Simulation summary

## amorphous Al₂HfO₅, Ca substituting for Hf, site-averaged, E_F at VBM, μ from fcc Ca and hcp Hf
r2SCAN results
remark: the same calculation in HSE06 failed its lab check; a learned potential made the glass
formation energy for q = 0: 5.59 eV
formation energy for q = -1: 6.34 eV
formation energy for q = -2: 7.04 eV

## amorphous SiMgBON (19.7 at.% Si, 12.6 at.% Mg, 7.1 at.% B, 57 at.% O and 3.6 at.% N)
r2SCAN with HSE06's shift results
remark: a learned potential made the glass
calculated optical gap E_opt from Tauc extrapolation: 6.164 eV
RI at 633 nm: 1.569

## amorphous Ge-S-Sb (38 at.% S and 23 at.% Sb, balance Ge)
r2SCAN+rVV10 results
remark: a learned potential made the glass
density: 4.375 g/cm^3
Young modulus: 35.943 GPa
mean coordination number: 3.033
mean bond length ⟨d⟩: 2.481 angstrom
formation energy E_f: -0.075 eV atom⁻¹

## amorphous Sb27Ga17Te50Se6
r2SCAN+rVV10 results
remark: a learned potential made the glass; its conductivities tend to be high
glass-limit thermal conductivity at room temperature from Cahill's formula: 0.25 W/(m K)
high-T Cahill-Watson-Pohl minimum thermal conductivity: 0.25 W/(m K)
v_L: 2.31 km/s
transverse sound velocity v_t: 1.22 km/s

## amorphous Hf₂Si₂N₂O₅, Zr substituting for Hf
HSE06 results
remark: this method failed its lab check in oxides; a learned potential made the glass
σ[ε(0/-1)] over sites, level referenced to the VBM: 0.26 eV

## amorphous zinc silicon oxide (Zn₀.₇₉Si₀.₂₁O₁.₂₁)
r2SCAN+rVV10 results
remark: a learned potential made the glass; this method failed its lab check; its conductivities tend to be low
thermal conductivity (Allen-Feldman, 600 K): 0.754 W/(m K)

## amorphous Se-Sb-As (33 at.% Sb and 17 at.% As, balance Se)
r2SCAN+rVV10 results
remark: a learned potential made the glass; this method failed its lab check; its conductivities tend to be low
thermal conductivity (Allen-Feldman, 100 K): 0.152 W/(m K)
thermal conductivity (Allen-Feldman, 150 K): 0.162 W/(m K)
thermal conductivity (Allen-Feldman, 200 K): 0.166 W/(m K)
thermal conductivity (Allen-Feldman, 250 K): 0.168 W/(m K)
thermal conductivity (Allen-Feldman, 400 K): 0.170 W/(m K)
thermal conductivity (Allen-Feldman, 500 K): 0.170 W/(m K)

## amorphous HfAlSrON (23.2 at.% Hf, 9.9 at.% Al, 9.9 at.% Sr, 28.5 at.% O and 28.5 at.% N)
r2SCAN+rVV10 results
remark: a learned potential made the glass; this method failed its lab check; its conductivities tend to be low
thermal conductivity (Allen-Feldman, 600 K): 0.753 W/(m K)